Within r2SCAN-D4/SMD//B3LYP-D4, the aqueous cleavage of the Si-O bond of Si(OH)3-OAl(OH)2(H2O) (a cluster model of a silicate of Al) by water (helped by H3PO4) (3 further explicit waters, etchant at 1 mol/L, associative path) (remark: this method missed its lab check; in ωB97M-V/SMD it lies below a neighboring minimum, so is no barrier from that side; includes the metal's uptake of water; the metal may hold too few waters; forms with a further bridge, which can be much lower, were left out) is found to have a Gibbs energy of the second transition state relative to the separated reactants (H transfer, 25 °C) of 32.4 kJ/mol.

The reaction O-H* + MoO2Cl2 → O-MoO2Cl* + HCl at a full inhibitor layer of trimethoxy(propyl)silane (bound by Si(nPr)(OMe)3 + H* → SiC5H13O2* + CH4O; 2.5 per nm²) on amorphous HfO2 with 6.7 OH/nm² (1.19 nm² slab cell, gas phase at 10 Pa) was studied in transition-state theory on optB88-vdW//r2SCAN+rVV10 (remark: not checked against measurements; from a constrained structure, not a true saddle; one patch of a glass that a learned potential made; other bonds change too; with estimated vibrations), where its log10 of the net rate per site in s⁻¹, ignoring competing reactions (250 °C) equals -9.9, its log10 of the net rate per site in s⁻¹, ignoring competing reactions (400 °C) equals -7.8 and its log10 of the net rate per site in s⁻¹, ignoring competing reactions (550 °C) equals -6.5.

Within r2SCAN-D4//ωB97X-D3(BJ), the gas-phase ion-pair formation e⁻ + SnH2Et → SnHEt⁺ + H⁻ + e⁻ (remark: not checked against measurements) is found to have a thermochemical threshold energy at 0 K of 9.18 eV.

Within TASK, an interstitial H atom near the interface of a Si4O5N2 layer on Si(001) (depth of 1.9 Å in amorphous Si4O5N2 from interface 2, 1 N neighbor(s) in charge state +1, 1 Si neighbor(s) in charge state -1) (remark: one site in one model; a metastable level in HSE06; the same calculation in HSE06 missed its lab check) is found to have a transition level above valence band of Si (+1/0) of 0.88 eV.

An In atom (with a share of the trapped electrons; neighbours O at 2.12, 2.25, 2.27 and 2.64 Å; nearest metal In at 3.19 Å; 2.48 Å from the defect) at interstitial H (charge -1; as a hydroxyl; nearest metals In at 2.5 Å, Zn at 2.6 Å, In at 2.7 Å, In at 2.7 Å and In at 3.0 Å) in a-InGaZnO (In:Ga:Zn = 4:1:1) was studied in r²SCAN (remark: a learned potential made the glass; it may ionize in a larger cell; metals trap two of the electrons, and in HSE06 such forms are almost never as stable as charge +1), where its gain of s electrons in the atom's sphere (relative to the same atom without the defect) equals 0.24.

Within LDA, wurtzite GaN alloyed with Be and Ge at 8.33% and 8.33% of the cation sites, respectively (0 GPa, Ga40Be4Ge4N48 quasirandom supercell, single configuration, one polar domain) (remark: the same calculation in r2SCAN+rVV10 missed its lab check) is found to have a piezoelectric constant d33 of 2.4 pm/V, a piezoelectric constant d31 of -1.3 pm/V, a piezoelectric constant d15 of -2.9 pm/V and a piezoelectric constant d33,f of a clamped film (along c) of 1.78 pm/V.

The reaction O-H* + SiMe3(NMe2) → O-SiMe3* + HNMe2 (first ligand exchange) on hydroxylated wurtzite ZnO(10-10), with 3.0 terminal OH, 3.0 bridging OH and 3.0 H2O per nm² (1.34 nm² cell) was studied in RPBE//r2SCAN+rVV10 (remark: r2SCAN+rVV10 missed its lab check on barriers), where its activation barrier (from the adsorbed state) equals 0.88 eV, its transition-state energy (relative to the separated reactants) equals 1.14 eV, its reverse barrier (from the adsorbed products) equals 0.63 eV and its overall barrier (largest rise from any state to a later one, desorption included) equals 1.27 eV.

Within r²SCAN, fcc Cu Σ5 (210)[001] symmetric tilt grain boundary with N segregant (interstitial solute, areal density 3.5 nm⁻²) (remark: the solute changed the boundary's structure) is found to have a shortest N-Cu distance of 1.94 Å, a Bader charge of the N solute of -1.24 e and an expansion normal to the boundary, relative to the clean one of 0.20 Å.